Simulation summary

We ran DFT (r2SCAN) on the (111) surface of CuTa2O6 (space group P42/mnm) (remark: may be polar) and found that its surface formation energy is 1.1 J/m2.

We ran DFT (r2SCAN) on a (111)-oriented surface of pyrochlore bismuth ruthenate and found that its adsorption energy of the undissociated CH4 molecule with the r²SCAN meta-GGA is -0.25 eV.

We ran DFT (r2SCAN) on LaPd (space group Cmcm) and found that its E_form is -0.8 eV atom⁻¹. Experiment gives it a formation enthalpy of -150 kJ/mol (298 K, high temperature calorimetry).

We ran hybrid DFT (HSE06) on AgCd2InS4 (space group I-42m) and found that its calculated VBM–CBM gap is 1.8 eV.

We ran hybrid DFT (HSE06) on AgSi2P3 (space group Cc) and found that its calculated direct band gap is 0.87 eV and its calculated band gap including spin-orbit coupling is 0.87 eV.

We ran DFT (r2SCAN) on NaCd3O4 (space group Cmmm) and found that its highest magnetic moment on any atom is 0.31 μ_B, its magnetic polarization J is 0.11 T, its magnitude of the spin polarization at the Fermi level is 94 % and its min(E_non-FM) − EFM is 6 meV per magnetic atom.

When a (111)-oriented surface of LiRhAl2 (space group Fm-3m) is calculated with DFT (r2SCAN), the E_vac − EF is 3.3 eV.

We ran DFT (r2SCAN) on Mg2PdCd2 (space group I4/mmm) and found that its V/N is 19 A^3/atom.

We ran r2SCAN+rVV10 on Li2HgSiSe4 (space group I-42m) (remark: with most of the surface rearranged) and found that its crystal elongation from the Wulff construction is 1, its equilibrium morphology flatness is 1.066, its percentage of total facet area from the dominant form in the equilibrium morphology is 52 %, its weighted surface energy γ̄ (Wulff shape) is 0.48 J/m2, its formation energy ΔEf for a 5 nm crystallite is -0.735 eV atom⁻¹ and its equilibrium morphology sphericity is 0.95.

We ran the study of doping limits (r2SCAN, against HSE06's band edges) on barium thiosilicate (Ba2SiS4) (space group Pnma) and found that its upper limit of the Fermi level under n-type doping, measured down from the CBM is 1.38 eV.

When La2RhSi (space group R3m) is calculated with r2SCAN+rVV10 (remark: the magnetic order is undecided), the highest magnetic moment on any atom is 0.09 μ_B and the magnetic polarization J is 0.05 T.

We ran DFT (r2SCAN) on a (001)-oriented surface of YNi2In (space group Pmma) (no spin) and found that its surface formation energy is 0.9 J/m2.

When Sr2Au3Sn5 (space group Cmc2_1) is calculated with r2SCAN+rVV10, the crystal elongation from the Wulff construction is 1.19, the equilibrium morphology flatness is 1.082, the percentage of total facet area from the dominant form in the equilibrium morphology is 26 %, the weighted surface energy γ̄ (Wulff shape) is 0.65 J/m2 and the formation energy ΔEf for a 5 nm crystallite is -0.360 eV atom⁻¹.

When manganese incorporated on the scandium sublattice in ScGa7N8 (space group Cm) is calculated with the study of a defect in HSE06 (with r2SCAN's lattice and size correction), the EC − ED (HSE06) is 2.13 eV, the HSE06 defect acceptor level above the VBM is 1.94 eV and the deepest defect level from the nearest band edge (HSE06) is 1.44 eV.

We ran DFT (r2SCAN) on a (20-25)-oriented surface of Hf6Al7 (space group R-3m) and found that its surface formation energy is 1.9 J/m2.

We ran r2SCAN+rVV10 on Pd3Te4 (space group C2/m) and found that its E_form is -0.4 eV atom⁻¹.

When LiAlTe2 (space group I-42d) is calculated with DFT (r2SCAN), the V/N is 30 A^3/atom.

We ran DFT (r2SCAN) on Sc2Ni3Ru (space group P6_3/mmc) (remark: the magnetic order is undecided) and found that its highest magnetic moment on any atom is 0.16 μ_B, its magnetic polarization J is 0.06 T, its magnitude of the spin polarization at the Fermi level is 20 % and its min(E_non-FM) − EFM is 0.0 meV per magnetic atom.

When aluminum at an interstitial site in Cd2OSe (space group I-42d) is calculated with a hydrogen-like model (on r2SCAN's band mass) (remark: a hydrogen-like estimate), the donor level below the CBM is 0.01 eV and the energy separation between the deepest defect level and the nearest band edge is 0.07 eV.

We ran DFT (r2SCAN) on a neutral copper-site vacancy in TmCu4Ag (space group F-43m) (Cu-rich) and found that its formation energy is 1.1 eV.

When Gd3(BO3)2(OH)3 (space group Cc) is calculated with DFT (r2SCAN), the shear modulus is 57 GPa and the modulus of elasticity is 149 GPa.

When a (103)-oriented surface of KAg2Te2 (space group I4/mmm) is calculated with r2SCAN+rVV10, the E_vac − EF is 4.9 eV.

We ran DFT (r2SCAN) on a (221)-oriented surface of L12 AgAu3 and found that its surface formation energy is 1.0 J/m2.

When PdAg2 (space group C2/m) is calculated with DFT (r2SCAN), the B0 is 127 GPa.